- NH3(ads) → NH2(ads) + H(ads) on Ru(10-15) with 0.6 nm⁻² of preadsorbed para-cymene, 1.69 nm² cell, cymene: p-cymene: harmonic transition-state theory on optB88-vdW//rev-vdW-DF2 (remark: the same calculation in rev-vdW-DF2 missed its lab check on clean surfaces' barriers; the barrier may be too high, as the path starts above the reactants' lowest state; the search may have missed a lower arrangement of the layer; any barrier to entering the layer is left out) log10 of the reaction probability per collision from the gas (300 °C, if the layer doesn't block it) -0.1